Calculated properties

compound & symmetry & theory & r2SCAN gap with the coupling [eV] \\
\hline
TlPbI2Cl & Cmcm & r2SCAN + SOC & 1.92 \\
KLi2RhF6 (potassium lithium rhodium fluoride) & C2/c & r2SCAN + SOC & 2.56 \\
MgBe2As2 (magnesium beryllium arsenide) & P-3m1 & r2SCAN + SOC & 0.75 \\
InAlSb2 (indium aluminum antimonide) & R3m & r2SCAN + SOC & 0.72 \\
ZnUO4 & Cmmm & r2SCAN + SOC & 1.77 \\
C7H10N2O2 & P-1 & r2SCAN + SOC & 3.63 \\
SrAl2C2 (strontium aluminum carbide) & P-3m1 & r2SCAN + SOC & 0.70 \\
Li2PoO3 & Cmme & r2SCAN + SOC & 3.05 \\
Na4BiIn3O8 (sodium bismuth indium oxide) & R-3m & r2SCAN + SOC & 1.77 \\
Zn3InAlO6 & R3m & r2SCAN + SOC & 1.85 \\
KBaRhH6 (potassium barium rhodium hydride) & F-43m & r2SCAN + SOC & 3.12 \\
Cs2ZrSe3 & Cmcm & r2SCAN + SOC & 1.67 \\
C6H6N2O3 & P-1 & r2SCAN + SOC & 3.48 \\
vanadium(V) chloride (VCl5) & P-1 & r2SCAN + SOC & 1.15 \\
C9H15NO7 & Cc & r2SCAN + SOC & 5.22 \\
NaYZn2F8 (sodium yttrium zinc fluoride) & I422 & r2SCAN + SOC & 5.36 \\